formula  case  method  remark  result
amorphous In-Ga-Zn oxide (In:Ga:Zn = 1:3:2)  Ga atom (bonded to 4 O; 3.79 Å from the defect) at an O vacancy (charge +2; the missing O was bonded to 2 Ga; nearest metals Ga at 1.6 Å, Ga at 2.7 Å, Zn at 2.8 Å, Ga at 3.1 Å and In at 3.5 Å)  LAK on r2SCAN geometries  such values missed their lab check; a learned potential made the glass; includes a lasting rearrangement of the glass  NQCC C_Q for Ga-71 9.1 MHz
non-crystalline In-Ga oxide of metal composition In:Ga = 1:5  Ga atom (bonded to 3 O and 1 H; to 4 O without the defect; 1.75 Å from the defect) at an O vacancy holding one H (charge +1; as H on metal; the missing O was bonded to 3 Ga; nearest metals Ga at 1.9 Å, Ga at 2.2 Å, Ga at 2.5 Å, Ga at 3.4 Å and Ga at 3.4 Å)  HSE06 on r2SCAN geometries  such values missed their lab check; a learned potential made the glass; includes a lasting rearrangement of the glass  NQCC C_Q for Ga-71 25.5 MHz
amorphous mixed oxide of indium, gallium and zinc in the atomic proportions 1:4:1  Ga atom (bonded to 4 O; 3.38 Å from the defect) at an O vacancy holding one H (charge -1; as H on metal; the missing O was bonded to 3 Ga; nearest metals Ga at 1.6 Å, Ga at 1.7 Å, Ga at 2.1 Å, Ga at 3.4 Å and Ga at 3.5 Å)  DFT-r2SCAN  such values missed their lab check; a learned potential made the glass; metals trap two of the electrons, and in HSE06 such forms are almost never as stable as charge +1  NQCC C_Q for Ga-71 -16.2 MHz; ηQ 0.48
amorphous mixed oxide of indium, gallium and zinc in the atomic proportions 1:3:6  Ga atom (bonded to 4 O; 2.40 Å from the defect) at interstitial H (charge -1; as a hydroxyl; nearest metals Zn at 2.4 Å, Ga at 2.4 Å, Zn at 2.5 Å, Zn at 2.6 Å and Ga at 2.6 Å)  LAK on r2SCAN geometries  such values missed their lab check; a learned potential made the glass; metals trap two of the electrons, and in HSE06 such forms are almost never as stable as charge +1; includes a lasting rearrangement of the glass  NQCC C_Q for Ga-71 -13.3 MHz
non-crystalline Ga-Zn oxide of metal composition Ga:Zn = 5:1  Ga atom (bonded to 5 O at 1.88 to 2.04 Å), quenched sample no. 3, free of defects  LAK on r2SCAN geometries  such values missed their lab check; a learned potential made the glass  NQCC C_Q for Ga-71 -12.7 MHz
non-crystalline In-Ga oxide of metal composition In:Ga = 2:1  Ga atom (bonded to 5 O at 1.89 to 2.07 Å), quenched sample no. 8, free of defects  LAK on r2SCAN geometries  such values missed their lab check; a learned potential made the glass  NQCC C_Q for Ga-71 -10.6 MHz
amorphous In-Ga-Zn oxide (In:Ga:Zn = 2:3:1)  Ga atom (bonded to 4 O at 1.81 to 1.92 Å), defect-free, quenched sample 7  r2SCAN with semicore states  such values missed their lab check; a learned potential made the glass  NQCC C_Q for Ga-71 16.9 MHz
amorphous mixed oxide of indium, gallium and zinc in the atomic proportions 3:2:1  Ga atom (bonded to 4 O; 3.89 Å from the defect) at interstitial H (charge +1; as a hydroxyl; nearest metals Ga at 2.5 Å, In at 2.7 Å, Zn at 2.8 Å, Ga at 3.1 Å and In at 3.1 Å)  HSE06 on r2SCAN geometries  such values missed their lab check; a learned potential made the glass; includes a lasting rearrangement of the glass  NQCC C_Q for Ga-71 16.7 MHz